Calculations on a shorted capacitor of wurtzite AlN (0001) between Cr(001) electrodes (8 cation planes thick, bcc Cr strained to fit the film, abrupt single-domain model) with LDA on r²SCAN+rVV10 geometries (remark: not checked against measurements; sensitive to spin) yield an out-of-plane electric field in the film (negative if it opposes the polarization) of 0.0 MV/cm. With r²SCAN+rVV10, we obtain for a shorted capacitor of polar (Pca21) ZrO2 (001) between RuAl(110) electrodes (8 cation planes thick, CsCl-type RuAl strained to fit the film, abrupt single-domain model, polarization counted from cubic fluorite) (remark: not checked against measurements) an out-of-plane electric field in the film (negative if it opposes the polarization) of 2.2 MV/cm. With PBEsol on r²SCAN+rVV10 geometries, we obtain for the short-circuited Pt/BaTiO3/Pt heterostructure (tetragonal P4mm film, all layers (001)-oriented) (17 cation planes thick, ending in TiO2, fcc Pt strained to fit the film, abrupt single-domain model, with Hf in place of all the outermost cations at its top interface, polarized toward the top interface, reached by spontaneous reversal from the opposite polarity) (remark: not checked against measurements; a band edge may be pinned at the Fermi level) an out-of-plane electric field in the film (negative if it opposes the polarization) of 0.3 MV/cm. Calculations on a short-circuited Ir(110)/ZrO2(001)/Ir(110) capacitor with a monoclinic (P21/c) film (8 cation planes thick, clamped to the polar phase's lattice, twofold axis a along the polar phase's long axis, fcc Ir strained to fit the film, abrupt single-domain model) with TASK on r²SCAN+rVV10 geometries (remark: not checked against measurements) yield an out-of-plane electric field in the film (magnitude) of 0.0 MV/cm. With r²SCAN+rVV10, we obtain for a NbN(110)/FE-Hf0.5Zr0.5O2(001) (Pca2_1)/NbN(110) junction at zero bias (short circuit) (8 cation planes thick, ordered alloy, rock-salt NbN strained to fit the film, abrupt single-domain model, polarization counted from cubic fluorite) (remark: not checked against measurements) an out-of-plane electric field in the film (negative if it opposes the polarization) of -8.7 MV/cm. With RPBE on r²SCAN+rVV10 geometries, we obtain for the short-circuited Cr/PbZr0.5Ti0.5O3/Cr heterostructure (tetragonal P4mm film, all layers (001)-oriented) (17 cation planes thick, ending in PbO, ordered alloy, bcc Cr strained to fit the film, abrupt single-domain model) (remark: not checked against measurements; sensitive to spin; a band edge is near the Fermi level in r2SCAN+rVV10, so carriers may spill into the film) an out-of-plane electric field in the film (negative if it opposes the polarization) of 0.3 MV/cm. With RPBE on r²SCAN+rVV10 geometries, we obtain for an orthorhombic (Pca2_1) Hf0.5Zr0.5O2(001) ferroelectric capacitor with Mo(110) electrodes at zero bias (8 cation planes thick, ordered alloy, bcc Mo strained to fit the film, abrupt single-domain model, polarization counted from cubic fluorite, with 1 O added for each outermost cation at its top interface, polarized away from the top interface) (remark: not checked against measurements) an out-of-plane electric field in the film (negative if it opposes the polarization) of -2.0 MV/cm. With TASK on r²SCAN+rVV10 geometries, we obtain for a shorted capacitor of polar (Pca21) Hf0.5Zr0.5O2 (001) between Ta-ended TaN(111) electrodes (8 cation planes thick, ordered alloy, rock-salt TaN strained to fit the film, abrupt single-domain model, polarization counted from cubic fluorite, with 1/2 F added for each outermost cation at its top interface, polarized away from the top interface) (remark: not checked against measurements; an electrode reconstructed) an out-of-plane electric field in the film (negative if it opposes the polarization) of 2.8 MV/cm. With RPBE on r²SCAN+rVV10 geometries, we obtain for the TiN/Al0.67Sc0.33N/TiN stack in short circuit ((0001)-oriented wurtzite film, Ti-terminated (111) electrodes) (8 cation planes thick, ordered alloy with zigzag chains of the rarer cation, rock-salt TiN strained to fit the film, abrupt single-domain model, with Hf in place of all the outermost cations at its top interface, polarized toward the top interface) (remark: not checked against measurements; the electrode is strained by up to 5.6%) an out-of-plane electric field in the film (negative if it opposes the polarization) of 2.0 MV/cm. With LDA on r²SCAN+rVV10 geometries, we obtain for a RuAl(110)/FE-Hf0.5Zr0.5O2(001) (Pca2_1)/RuAl(110) junction at zero bias (short circuit) (8 cation planes thick, ordered alloy, CsCl-type RuAl strained to fit the film, abrupt single-domain model, polarization counted from cubic fluorite, with 1/2 O added and 1/2 H added for each outermost cation at its top interface, polarized away from the top interface) (remark: not checked against measurements) an out-of-plane electric field in the film (negative if it opposes the polarization) of 0.5 MV/cm. With RPBE on r²SCAN+rVV10 geometries, we obtain for a wurtzite ZnO(0001) capacitor with shorted IrAl(110) electrodes (8 cation planes thick, CsCl-type IrAl strained to fit the film, abrupt single-domain model) (remark: not checked against measurements; the electrode is strained by up to 6.5%; an electrode reconstructed; a band edge is near the Fermi level in r2SCAN+rVV10, so carriers may spill into the film) an out-of-plane electric field in the film (negative if it opposes the polarization) of 1.8 MV/cm. Calculations on an orthorhombic (Pca2_1) Hf0.5Zr0.5O2(001) ferroelectric capacitor with W(110) electrodes at zero bias (8 cation planes thick, ordered alloy, bcc W strained to fit the film, single domain, polarization counted from cubic fluorite, with Sn in place of all the outermost cations at its top interface, polarized away from the top interface) with PBEsol on r²SCAN+rVV10 geometries (remark: not checked against measurements; an interface reacted) yield an out-of-plane electric field in the film (negative if it opposes the polarization) of -1.5 MV/cm.